Within r²SCAN+rVV10, Tl2S5 [P212121] is found to have a 6s orbital population per Tl atom (occupied states) of 1.9, a Tl 6s-band center vs. VBM (occupied states) of -4.27 eV, a 6p orbital population per Tl atom (occupied states) of 0.9, a 3p orbital population per S atom (occupied states) of 4.2 and a S 3p-band center vs. VBM (occupied states) of -3.40 eV.

C12H16Cl2CuN8 [C2/c, No. 15] was studied in r²SCAN+rVV10, where its 1s orbital population per H atom (occupied states) equals 0.6, its H 1s-band center vs. VBM (occupied states) equals -6.85 eV, its 3p orbital population per Cl atom (occupied states) equals 5.7 and its Cl 3p-band center vs. VBM (occupied states) equals -1.06 eV.

Within r²SCAN, Th6Mn23 [Fm-3m, No. 225] is found to have a 6d orbital population per Th atom (occupied states) of 3.4, a thorium 6d band centre (filled states only, Fermi level at zero) of -2.02 eV, a 5f orbital population per Th atom (occupied states) of 0.5, a thorium 5f band centre (filled states only, Fermi level at zero) of -1.50 eV, a 3d orbital population per Mn atom (occupied states) of 5.6 and a manganese 3d band centre (filled states only, Fermi level at zero) of -3.09 eV.

Within r²SCAN, dhcp Nd [P63/mmc] is found to have a 5d orbital population per Nd atom (occupied states) of 2.2 and a neodymium 5d band centre (filled states only, Fermi level at zero) of -0.92 eV.

YCrMnSi2 [I-4m2, No. 119] was studied in r²SCAN, where its 3p orbital population per Si atom (occupied states) equals 3.2 and its silicon 3p band centre (filled states only, Fermi level at zero) equals -3.51 eV.

Within r²SCAN+rVV10, NaIn5Se8 [P-42m, No. 111] is found to have a 5s orbital population per In atom (occupied states) of 1.0, an In 5s-band center vs. VBM (occupied states) of -6.08 eV, a 5p orbital population per In atom (occupied states) of 1.6, a 4p orbital population per Se atom (occupied states) of 4.6 and a Se 4p-band center vs. VBM (occupied states) of -2.31 eV.

KRhZnH6 [P312] was studied in r²SCAN, where its 3p orbital population per K atom (occupied states) equals 6.0, its K 3p-band center vs. VBM (occupied states) equals -13.25 eV, its 4d orbital population per Rh atom (occupied states) equals 8.3, its Rh 4d-band center vs. VBM (occupied states) equals -1.95 eV, its 3d orbital population per Zn atom (occupied states) equals 10 and its Zn 3d-band center vs. VBM (occupied states) equals -5.94 eV.

Within r²SCAN+rVV10, DyIBr2 [C2/m, No. 12] is found to have a 5d orbital population per Dy atom (occupied states) of 1.8, a 5p orbital population per I atom (occupied states) of 5.3, an I 5p-band center vs. VBM (occupied states) of -0.88 eV, a 4p orbital population per Br atom (occupied states) of 5.3 and a Br 4p-band center vs. VBM (occupied states) of -1.80 eV.

Ni6SnSi [P4/mmm] was studied in r²SCAN, where its 3d orbital population per Ni atom (occupied states) equals 8.9, its nickel 3d band centre (filled states only, Fermi level at zero) equals -1.98 eV, its 5s orbital population per Sn atom (occupied states) equals 1.5, its tin 5s band centre (filled states only, Fermi level at zero) equals -8.59 eV, its 5p orbital population per Sn atom (occupied states) equals 2.9 and its tin 5p band centre (filled states only, Fermi level at zero) equals -4.69 eV.

Within r²SCAN, LaRh2Bi2 [P4/nmm] is found to have a 5d orbital population per La atom (occupied states) of 2.0, a lanthanum 5d band centre (filled states only, Fermi level at zero) of -2.21 eV, a 4f orbital population per La atom (occupied states) of 0.2, a lanthanum 4f band centre (filled states only, Fermi level at zero) of -1.57 eV, a 4d orbital population per Rh atom (occupied states) of 8.5 and a rhodium 4d band centre (filled states only, Fermi level at zero) of -2.37 eV.

C20H12Cd3N14S6 [P-1, No. 2] was studied in r²SCAN+rVV10, where its 1s orbital population per H atom (occupied states) equals 0.7, its H 1s-band center vs. VBM (occupied states) equals -6.44 eV, its 3p orbital population per S atom (occupied states) equals 4.3 and its S 3p-band center vs. VBM (occupied states) equals -1.92 eV.

BaSbSe3 [P2_1/c, No. 14] was studied in r²SCAN+rVV10, where its 5p orbital population per Ba atom (occupied states) equals 6.0, its barium 5p band centre (filled states only, Fermi level at zero) equals -13.36 eV, its 5s orbital population per Sb atom (occupied states) equals 1.8, its antimony 5s band centre (filled states only, Fermi level at zero) equals -9.32 eV, its 5p orbital population per Sb atom (occupied states) equals 2.6 and its 4p orbital population per Se atom (occupied states) equals 4.7.